DFT results

Within HSE06, Tc on Hf's site in monoclinic HfO2 in P21/c (charge -2, spin 1/2, about C1 symmetry, nucleus: O with 3 Hf at 2.10 to 2.19 Å and 1 Tc at 2.33 Å, 2.33 Å from the atom with the most spin) is found to have a net p-electron spin within the atom's projector augmented-wave sphere of 0.002 electrons.